Computed values

1. Al2Ga2NPAs2 in C2: r²SCAN mean Ga NN distance 2.056 Å, mean Al NN distance 1.924 Å